With Stillinger-Weber (force field), we obtain for Hg6S3SeTe2 [P3m1] a lowest Γ-point phonon frequency excluding acoustic modes (imaginary reported as negative) of 21.28 cm-1.

With SevenNet-0 (machine-learned potential), we obtain for NiAl2 [P-3m1] ((0001) biaxial strain, ε = +1%) a lowest Γ-point phonon frequency excluding acoustic modes (imaginary reported as negative) of 173.7 cm-1.

Calculations on rock-salt NbC [Fm-3m] ((001) biaxial strain, ε = +1.6%) with GGA-PBE yield a lowest Γ-point phonon frequency excluding acoustic modes (imaginary reported as negative) of 465.7 cm-1.

Calculations on wurtzite MgTe ((11-20) biaxial strain, ε = +2%) with GGA-PBEsol yield a lowest Γ-point phonon frequency excluding acoustic modes (imaginary reported as negative) of 37.18 cm-1 and an average high-frequency dielectric constant of 5.583.

With SevenNet-l3i5+D3(BJ) (machine-learned potential), we obtain for zinc-blende AlP [F-43m] (-1.2% biaxial strain in the (110) plane) a lowest Γ-point phonon frequency excluding acoustic modes (imaginary reported as negative) of 415.4 cm-1.

Calculations on ordered Sc0.75In0.25N [Pm-3m] with r²SCAN yield a lowest Γ-point phonon frequency excluding acoustic modes (imaginary reported as negative) of 166.1 cm-1.

Calculations on zinc-blende GaAs [F-43m] (+1% uniaxial strain along [110]) with GGA-PBE yield a lowest Γ-point phonon frequency excluding acoustic modes (imaginary reported as negative) of 253.3 cm-1.

Calculations on ScBiGa2O6 [R3] with SevenNet-0+D3(BJ) (machine-learned potential) yield a lowest Γ-point phonon frequency excluding acoustic modes (imaginary reported as negative) of 122.6 cm-1.

With LDA, we obtain for LaScAl2O6 [P4/mmm] a lowest Γ-point phonon frequency excluding acoustic modes (imaginary reported as negative) of -250.6 cm-1.

Calculations on Ni5AgSn2 [Amm2] with PET-OMat-S (machine-learned potential) yield a lowest Γ-point phonon frequency excluding acoustic modes (imaginary reported as negative) of 71.01 cm-1.

With PBE+D3(BJ), we obtain for ordered AlTe0.5Se0.5 [R3m] a lowest Γ-point phonon frequency excluding acoustic modes (imaginary reported as negative) of 54.44 cm-1.

With r2SCAN+D4, we obtain for trigonal Te [P3_121] a lowest Γ-point phonon frequency excluding acoustic modes (imaginary reported as negative) of 86.39 cm-1.

Calculations on MgSiN2 [P3m1] (+1.5% biaxial strain in the (0001) plane) with GGA-PBE yield a lowest Γ-point phonon frequency excluding acoustic modes (imaginary reported as negative) of 213.3 cm-1, an average high-frequency dielectric constant of 4.850 and an orientationally averaged refractive index in the long-wavelength limit of 2.202.

Calculations on TaSiCSn [Pmm2] with GGA-PBE yield a lowest Γ-point phonon frequency excluding acoustic modes (imaginary reported as negative) of 74.79 cm-1.

With MACE-MPA-0 (machine-learned potential), we obtain for NiAuSn8 [C222] a lowest Γ-point phonon frequency excluding acoustic modes (imaginary reported as negative) of 34.11 cm-1.

With GGA-PBE, we obtain for AlBN2 [R3m] (under biaxial strain of +1% in the (0001) plane, other dimensions fixed) a lowest Γ-point phonon frequency excluding acoustic modes (imaginary reported as negative) of 303.9 cm-1.

Calculations on MgFeF4 [Cmmm] (-0.75% uniaxial strain along [001]) with PET-OMat-S (machine-learned potential) yield a lowest Γ-point phonon frequency excluding acoustic modes (imaginary reported as negative) of 57.95 cm-1.

With Tersoff (force field), we obtain for GeSi2 [Imm2] ((001) biaxial strain, ε = -0.8%) a lowest Γ-point phonon frequency excluding acoustic modes (imaginary reported as negative) of 153.9 cm-1.

Calculations on heazlewoodite (Ni3S2) ((0001) biaxial strain, ε = -3%) with GGA-PBE yield a lowest Γ-point phonon frequency excluding acoustic modes (imaginary reported as negative) of 201.9 cm-1.

Calculations on a free-standing 2D crystal of In2Te3 with GGA-PBE yield a lowest Γ-point phonon frequency excluding acoustic modes (imaginary reported as negative) of -61.14 cm-1.

Calculations on B2NP [P-4m2] with GGA-PBEsol yield a lowest Γ-point phonon frequency excluding acoustic modes (imaginary reported as negative) of 401.6 cm-1.

With GGA-PBEsol, we obtain for ordered ZnSe0.5Te0.5 [P2] a lowest Γ-point phonon frequency excluding acoustic modes (imaginary reported as negative) of 43.66 cm-1.

With r²SCAN, we obtain for ordered Hf0.5Zr0.5C [P4/mmm] a lowest Γ-point phonon frequency excluding acoustic modes (imaginary reported as negative) of 179.3 cm-1.

With SevenNet-0 (machine-learned potential), we obtain for ordered Ge0.5Si0.5C [R3m] (using the SnSiC2 cell parameters) a lowest Γ-point phonon frequency excluding acoustic modes (imaginary reported as negative) of 202.1 cm-1.